A Ga atom (bonded to 4 O; 3.25 Å from the defect) at an O vacancy holding two H (charge +2; as one H on metal and a hydroxyl; the missing O was bonded to 2 In, 1 Ga and 1 Zn; nearest metals Zn at 2.0 Å, Ga at 2.1 Å, In at 2.6 Å, In at 2.7 Å and Ga at 3.3 Å) in low-density a-InGaZnO4 model with ρ = 4.75 g·cm⁻³ was studied in r2SCAN meta-GGA (remark: such values missed their lab check; a learned potential made the glass), where its C_Q(⁷¹Ga) equals -17.7 MHz and its quadrupolar asymmetry equals 0.38.